| Crystal | Symmetry | Functional | RI at 589 nm (along a) | n<sub>b</sub>(589 nm) | Refractive index at 589 nm normal to the ab plane |
|---|---|---|---|---|---|
| monoclinic C<sub>6</sub>H<sub>2</sub>N<sub>3</sub>Cl<sub>3</sub> | P2<sub>1</sub>, No. 4 | r2SCAN+rVV10 shifted to the HSE06 gap | 1.64 | 1.93 | 2.28 |